Simulation summary

TaHfS2Se2 (P3m1) was studied in HSE06+D3(BJ), where its mean density of states in a window of roughly ±0.4 eV centred on E$_F$ equals 0.288 states/eV per atom.

Within vdW-DF2, a Fe$_{Co}$ center in Co$_2$TiP$_2$ (P-3m1, No. 164) (16.7% Fe-doped) is found to have a mean density of states in a window of roughly ±0.4 eV centred on E$_F$ of 0.891 states/eV per atom.

A N$_{Se}$ center in Bi$_3$SeS$_3$ (P2$_1$/m, No. 11) (1 of 4 replaced) was studied in HSE06, where its mean density of states in a window of roughly ±0.4 eV centred on E$_F$ equals 0.153 states/eV per atom.

Mg6InSn (P4/mmm) was studied in r²SCAN+SOC (remark: doubtful), where its mean density of states in a window of roughly ±0.4 eV centred on E$_F$ equals 0.423 states/eV per atom.

Within rVV10, Bi substituting for Se (site 7 of 7) in TaSn3SSe7 (Pm) (7.14% Bi) is found to have a mean density of states in a window of roughly ±0.4 eV centred on E$_F$ of 0.278 states/eV per atom.

Si substituting for Ge (site 1 of 3) in Ti3Nb3Ge4 (C2) (1 in 12) was studied in HSE06, where its mean density of states in a window of roughly ±0.4 eV centred on E$_F$ equals 0.292 states/eV per atom.

BiCuAuIn (P3m1, No. 156) was studied in HSE06, where its mean density of states in a window of roughly ±0.4 eV centred on E$_F$ equals 0.310 states/eV per atom.

An In$_{Sb}$ center (4-fold site) in PdCuLaSb$_2$ (Cmme, No. 67) (1 of 12 replaced) was studied in PBEsol, where its mean density of states in a window of roughly ±0.4 eV centred on E$_F$ equals 0.414 states/eV per atom.

Within TM, CoRuTaMg (F-43m, No. 216) is found to have a mean density of states in a window of roughly ±0.4 eV centred on E$_F$ of 0.265 states/eV per atom.

Within PBEsol, an Au$_{Ni}$ center in Heusler Ni$_2$LiGe (1 of 16 replaced) is found to have a mean density of states in a window of roughly ±0.4 eV centred on E$_F$ of 0.582 states/eV per atom.

Cu$_2$BaO$_3$ (P2/m, No. 10) was studied in r²SCAN, where its mean density of states in a window of roughly ±0.4 eV centred on E$_F$ equals 0.298 states/eV per atom.

O substituting for N (next to 4 Ti and 2 Zr) in ZrTi3N4 (I4/mmm) (1 in 16) was studied in PBEsol, where its mean density of states in a window of roughly ±0.4 eV centred on E$_F$ equals 0.430 states/eV per atom.

Within rMS-RPBEl, Al$_3$RuNb$_8$C$_4$ (Imm2, No. 44) is found to have a mean density of states in a window of roughly ±0.4 eV centred on E$_F$ of 0.401 states/eV per atom.

Within LDA, TaGe2 (P3212) is found to have a mean density of states in a window of roughly ±0.4 eV centred on E$_F$ of 0.322 states/eV per atom.

Within r²SCAN+SOC, a neutral C$_{i}$ center in Sc$_5$SbTe$_4$ (I4/m, No. 87) (30-site supercell) is found to have a mean density of states in a window of roughly ±0.4 eV centred on E$_F$ of 0.583 states/eV per atom.

Within PBEsol, Al substituting for Co in CoNiSi4 (Pmmn) (1 in 4) is found to have a mean density of states in a window of roughly ±0.4 eV centred on E$_F$ of 0.326 states/eV per atom.

Within MVS, a Pt$_{Au}$ center (site 3 of 4) in Ag$_2$Au$_9$Pd (P4/mmm, No. 123) (1 of 36 replaced) is found to have a mean density of states in a window of roughly ±0.4 eV centred on E$_F$ of 0.263 states/eV per atom.

Within r²SCAN, Pb$_2$IrNaO$_6$ (R3, No. 146) is found to have a mean density of states in a window of roughly ±0.4 eV centred on E$_F$ of 0.382 states/eV per atom.

A neutral Ti$_{Nb}$ center in AlRu$_4$Nb$_2$Ti (R-3m, No. 166) (32-site supercell) was studied in PBEsol, where its mean density of states in a window of roughly ±0.4 eV centred on E$_F$ equals 0.459 states/eV per atom.

A neutral Sb$_{Pd}$ center in NiPdLaSb$_2$ (P4/nmm, No. 129) (30-site supercell) was studied in HSE06, where its mean density of states in a window of roughly ±0.4 eV centred on E$_F$ equals 0.323 states/eV per atom.

Within optB88-vdW, a neutral V$_{Rh}$ center (11-fold site) in Rh$_6$SrSbAs$_3$ (P-6m2, No. 187) (33-site supercell) is found to have a mean density of states in a window of roughly ±0.4 eV centred on E$_F$ of 0.510 states/eV per atom.

Within HSE06, a H$_{O}$ center (next to 1 Ru) in layered perovskite RuSr$_2$O$_4$ (1 of 20 replaced) (remark: doubtful: the cells may be in different spin or electronic states, so their differences needn't come from the stated change) is found to have a mean density of states in a window of roughly ±0.4 eV centred on E$_F$ of 0.310 states/eV per atom.

NbSe$_2$ (P6$_3$/mmc, No. 194) was studied in r²SCAN+D3(BJ)-ATM, where its mean density of states in a window of roughly ±0.4 eV centred on E$_F$ equals 0.605 states/eV per atom.

A neutral Sn-on-Si antisite in Zr5Sn3Si (P63/mcm) (36-atom cell) was studied in r²SCAN, where its mean density of states in a window of roughly ±0.4 eV centred on E$_F$ equals 0.543 states/eV per atom.